Simulation summary

LAK on r2SCAN geometries run on a-InGaZnO (In:Ga:Zn = 1:2:1), Ga atom (neighbours O at 1.84, 1.91 and 1.96 Å; nearest metal Zn at 2.84 Å; 1.71 Å from the defect) with the most spin in its sphere at an O vacancy (charge +1; the missing O was bonded to 1 In and 2 Ga; nearest metals Ga at 1.7 Å, In at 2.7 Å, Ga at 2.9 Å, Ga at 3.0 Å and Zn at 3.1 Å) (remark: a learned potential made the glass; this form is never the stable one in HSE06) finished: N_s↑ − N_s↓ in the atom's PAW sphere = 0.186 electrons, p spin population ρ_p inside the atom's PAW sphere = 0.129 electrons, on-site d spin population (PAW sphere) = -0.004 electrons
HSE06 on r2SCAN+rVV10 geometries run on antiparallel two-layer stack with HfSe₂ below, PtSe₂ above and atomic planes ordered AbC AcB from the bottom up, stacking order: bottom → top, anions: uppercase, in-plane lattices: strained to match (remark: not checked against measurements) finished: energy of the valence band top at the Gamma point measured from the vacuum level above = -6.034 eV, VBM weight on layer 1 from the bottom = 89 %, VBM weight on layer 2 from the bottom = 11 %, conduction band edge at M with respect to the vacuum level above the slab = -4.892 eV, contribution of layer 1 from the bottom to the conduction band minimum = 99 %, contribution of layer 2 from the bottom to the conduction band minimum = 1 %
HSE06 on r2SCAN geometries run on a-InGaZnO (In:Ga:Zn = 2:3:1), Ga atom (with a share of the trapped electrons; neighbours O at 1.88, 1.89, 1.96 and 2.02 Å; nearest metal In at 2.63 Å; 1.99 Å from the defect) at an O vacancy (charge 0; the missing O was bonded to 1 In and 2 Ga; nearest metals In at 1.4 Å, Ga at 2.0 Å, Ga at 2.5 Å, Zn at 3.5 Å and Ga at 3.5 Å) (remark: such values missed their lab check; a learned potential made the glass; the sign means little, as η is near 1) finished: C_Q (e²qQ/h) of ⁷¹Ga = 11.6 MHz, quadrupole asymmetry parameter η = 0.94
r2SCAN-D4//ωB97X-D3(BJ) run on gas-phase dissociation ZrCl(OMe) → ZrCl + OCH3 (remark: not checked against measurements; a ground state's spin is unsure) finished: bond dissociation energy at 0 K = 4.99 eV